CdMg2ZnTe4 (cadmium magnesium zinc telluride) (space group No. 111), +1% uniaxial deformation along [100] by DFT-PBEsol -> calculated band gap 1.46 eV
ordered Sn0.5Si0.5O2 (space group No. 7), biaxially strained by +1% in the (001) plane by DFT-r2SCAN -> longest center-to-vertex distance in the Sn coordination polyhedron 2.177 Å, lattice strain perpendicular to the (001) planes -0.363 %
TiTa8AlC6 (titanium tantalum aluminum carbide) (space group No. 187), -2% uniaxial deformation along [11-20] by DFT-PBE (remark: doubtful: the cells may differ in a second way, such as a distortion that only some of them made, so their differences needn't come from the stated change) -> density of states N(E) averaged over approximately EF ± 0.4 eV 0.434 states/eV per atom, spin polarization near the Fermi level 4.53 %, maximum site-projected spin moment 0.358 Bohr magnetons, energy relative to the unstrained structure 5.336 meV atom⁻¹
rock salt HgTe (space group No. 225), relaxed from the rocksalt structure by DFT-PBEsol (remark: doubtful) -> energy per atom referenced to the P3121 structure -7.12 meV atom⁻¹
Ba3LuCrO6 (barium lutetium chromium oxide) (space group No. 167) by PBE+U -> maximum site-projected spin moment 2.920 Bohr magnetons
Ni3Pd intermetallic (space group No. 225) by DFT-PBE -> cell volume per atom 12.2 Å³/atom
Y4AsO4Cl (space group No. 10), +1% uniaxial deformation along [010] by DFT (LDA) -> electron effective mass 0.64 m₀
CoCuIn intermetallic (space group No. 156) by DFT-PBE -> E_f 0.29 eV per atom
LaBiRu2O6 (space group P4/mmm) by DFT-PBEsol -> E_f -1.45 eV per atom
Ag (space group No. 225) by DFT-PBEsol -> bulk elastic modulus 120 GPa [measured: bulk modulus 100 GPa (fcc)]
WMo3SSe7 (space group No. 156) by GFN1-xTB (tight binding) -> cell volume per atom 19.4 Å³/atom
ScGe2SbS5, 2D slab, in-plane εxx = εyy = +2% by DFT-PBE -> energy relative to the unstrained structure 5.890 meV atom⁻¹, avg. in-plane σ2D (tension > 0) 3.467 N/m
GeSc2SeTe3, sheet by DFT-PBEsol -> average nearest-neighbor distance 2.776 Å, geometric thickness (center to center of the outermost atoms) 10.38 Å, unit cell dimension a 3.933 Å, Sc-site bond length averaged over the 6 nearest neighbours 2.809 Å
Fe2CoPd intermetallic (space group No. 123), +1.6% uniaxial deformation along [100] by MACE-MPA-0 (machine-learned potential) -> energy relative to the unstrained structure 0.896 meV atom⁻¹, stress along the uniaxial loading direction (positive for tension) 1.343 GPa
ordered Hf0.75Zr0.25N (space group No. 44), +2% uniaxial deformation along [010] by DFT-PBE -> density of states N(E) averaged over approximately EF ± 0.2 eV 0.275 states/eV per atom, energy relative to the unstrained structure 6.980 meV atom⁻¹, stress along the uniaxial loading direction (positive for tension) 9.428 GPa
Sr2CaMoO6 (strontium calcium molybdenum oxide) (space group No. 87) by DFT-PBEsol -> electron effective mass 0.95 m₀
Ruddlesden-Popper Sr2HfO4, biaxially strained by +1.6% in the (100) plane, cell otherwise fixed by DFT (LDA) -> calculated direct band gap 3.666 eV
ZrNb2RuSi4 (zirconium niobium ruthenium silicide) (space group No. 6) by PET-OMAD-S (machine-learned potential) -> E_f -0.68 eV per atom
rhombohedral graphite (C) (space group R-3m), started as C2/m by DFT (LDA) (remark: doubtful: the gap is so narrow that the bands may be crossed or inverted) -> calculated direct band gap 0.042 eV [measured: C (diamond, Fd-3m): smallest direct gap 7.35 eV]
In3GaSe4 (space group Cmmm) by DFT-r2SCAN -> unit cell dimension a 8.215 Å, lattice constant b 11.64 Å, c-axis length 4.086 Å, volumetric mass density 6.205 g cm⁻³, average nearest-neighbor distance 2.874 Å, minimum distance from Ga to its nearest neighbors 2.950 Å
Nb2WMo2 (space group C2/m), +1.2% uniaxial strain along [010] by DFT-PBEsol -> cell volume per atom 16.2 Å³/atom
TaSi4C3Ge2 (space group P3m1), at 0.5 GPa by rVV10 -> cell volume per atom 14.6 Å³/atom
ordered Sn0.5Ge0.25Si0.25 (space group No. 25), biaxially strained by -1% in the (001) plane by GFN1-xTB (tight binding) (remark: without LO-TO splitting) -> highest Γ-point phonon frequency 348 cm-1
Ca3Pb (space group Pm-3m), +1.6% uniaxial strain along [001] by AM05 -> Fermi velocity averaged over the Fermi surface 2.473 10⁵ m/s
HfMo2N3 (space group P63/mmc) by DFT-PBEsol -> cell volume per atom 10.3 Å³/atom
ordered In0.75Ga0.25Sb (space group No. 160) by PET-OMat-S (machine-learned potential) -> VRH shear modulus G 17.94 GPa, polycrystalline Young's modulus (Hill) 46.56 GPa, elastic modulus C11 65.71 GPa, elastic modulus C12 27.29 GPa, elastic modulus C13 21.01 GPa, elastic modulus C33 75.05 GPa
Gd4Pd3Bi8 intermetallic (space group No. 115) by PBE+U -> unit cell dimension a 4.651 Å, c-axis length 19.00 Å
TiSn2S6 (space group P-3m1), +2.4% biaxial strain in the (0001) plane by PBE+D3(BJ) -> cell volume per atom 21.8 Å³/atom
Sn2TiBiO6 (tin titanium bismuth oxide) (space group No. 225) by SevenNet-0 (machine-learned potential) -> cell volume per atom 14.2 Å³/atom
rock-salt GaN (space group Fm-3m) by PBE0@PBE -> calculated direct band gap 4.982 eV [measured: GaN (wurtzite, P63mc): band gap 3.39 eV (298 K)]
Sn2ScTaO6 (tin scandium tantalum oxide) (space group No. 225) by PET-MAD-S 1.6 (machine-learned potential) -> cell volume per atom 13.3 Å³/atom
CuInAl4S8 (copper indium aluminum sulfide) (space group No. 160), biaxially strained by -0.5% in the (11-20) plane by DFT-PBE -> calculated direct band gap 1.063 eV